Computed values

crystal; case; method; remark; formation energy from the neutral site as built (charge +2) [eV]; formation energy from the neutral site as built (charge 0) [eV]
regular Si–Si bond near the Si(001)/Si4O5N2 interface; 1.0 Å into the Si from interface 1, at a site bonded to 1 O + 3 Si, Fermi level at the VBM of Si; DFT-r2SCAN; "one site in one model; not checked against measurements"; 1.62; 0.00